Computed values

## hexagonal Co<sub>2</sub>Ca<sub>2</sub>Cl in P6<sub>3</sub>/mmc
DFT (r2SCAN) results
shear modulus G: 24 GPa
modulus of elasticity: 63 GPa

## rhombohedral Ni<sub>2</sub>Sb<sub>3</sub> in R-3c
DFT (r2SCAN) results
shear modulus G: 40 GPa
modulus of elasticity: 107 GPa

## orthorhombic Fe<sub>4</sub>O<sub>5</sub> in Cmcm
DFT (r2SCAN) results
shear modulus G: 76.9 GPa
modulus of elasticity: 205 GPa

## chalcopyrite CuTlSe<sub>2</sub>
DFT-PBEsol results
shear modulus G: 19 GPa
modulus of elasticity: 52 GPa

## chalcopyrite MgSiAs<sub>2</sub>
DFT (r2SCAN) results
shear modulus G: 32 GPa
modulus of elasticity: 83 GPa

## Al2GeSe in I-42d
DFT (r2SCAN) results
shear modulus G: 36 GPa
modulus of elasticity: 90 GPa

## α-GeS
r2SCAN+rVV10 results
shear modulus G: 24 GPa
modulus of elasticity: 56 GPa

## monoclinic FeMgGe<sub>2</sub>O<sub>6</sub> in C2/c
r2SCAN+U results
shear modulus G: 63 GPa
modulus of elasticity: 161 GPa

## Fe2Co2Al in R-3m
DFT (r2SCAN) results
shear modulus G: 106 GPa
modulus of elasticity: 265 GPa

## rhombohedral Rb<sub>2</sub>GeTeO<sub>6</sub> in R3
DFT (r2SCAN) results
shear modulus G: 40 GPa
modulus of elasticity: 100 GPa

## tetragonal NiFe<sub>5</sub>B<sub>2</sub> in I4/mcm
DFT (r2SCAN) results
shear modulus G: 112 GPa
modulus of elasticity: 281 GPa

## trigonal InSiS<sub>3</sub> in P-31m
r2SCAN+rVV10 results
shear modulus G: 20 GPa
modulus of elasticity: 51 GPa

## orthorhombic AlPt<sub>4</sub>Fe<sub>3</sub> in Pmmm
DFT (r2SCAN) results
shear modulus G: 81 GPa
modulus of elasticity: 216 GPa

## orthorhombic NiCu<sub>2</sub>TeO<sub>6</sub> in Ibca
r2SCAN+U+rVV10 results
shear modulus G: 64 GPa
modulus of elasticity: 172 GPa

## orthorhombic Al<sub>2</sub>PbO<sub>5</sub> in Cmcm
DFT (r2SCAN) results
shear modulus G: 59 GPa
modulus of elasticity: 158 GPa

## orthorhombic PbBa<sub>2</sub> in Pnma
DFT (r2SCAN) results
shear modulus G: 11 GPa
modulus of elasticity: 28 GPa

## Sr3(AsO4)2 in R-3m
r2SCAN+rVV10 results
shear modulus G: 48 GPa
modulus of elasticity: 124 GPa

## trigonal PdZnTeO<sub>6</sub> in P-31c
r2SCAN+rVV10 results
shear modulus G: 67 GPa
modulus of elasticity: 175 GPa

## MgNiSnO4 in Imma
DFT (r2SCAN) results
shear modulus G: 68 GPa
modulus of elasticity: 178 GPa

## tetragonal Ta<sub>2</sub>La<sub>3</sub>N<sub>6</sub> in I4/mmm
DFT (r2SCAN) results
shear modulus G: 91 GPa
modulus of elasticity: 232 GPa

## tetragonal MnZnMg<sub>14</sub>O<sub>16</sub> in P4/mmm
r2SCAN+U results
shear modulus G: 124 GPa
modulus of elasticity: 298 GPa

## C15 ZrZn2 in Fd-3m
DFT (r2SCAN) results
shear modulus G: 73 GPa
modulus of elasticity: 180 GPa

## orthorhombic RhYGe<sub>2</sub> in Immm
DFT (r2SCAN) results
shear modulus G: 55 GPa
modulus of elasticity: 143 GPa

## tetragonal MnCu<sub>2</sub>I<sub>4</sub> in I-42m
r2SCAN+U results
shear modulus G: 10 GPa
modulus of elasticity: 26 GPa